When RbBr4 in P1 is calculated with r²SCAN+rVV10, the energy of formation is -0.82 eV/atom.